DFT results

At the r2SCAN+D3(BJ)-ATM+SOC level, bismuth metasilicate (Cmc2_1, orthorhombic) (-2% uniaxial strain along [100]) shows a strain energy per atom of 1.643 meV/atom and a longitudinal stress in uniaxial tension (+) or compression (−) of -1.882 GPa.

At the r2SCAN+D3(BJ) level, RaMgPH (P3m1) (-1% biaxial strain in the (0001) plane) shows a strain energy per atom of 1.668 meV/atom and an average in-plane stress (σxx + σyy)/2 (tensile > 0) of -1.198 GPa.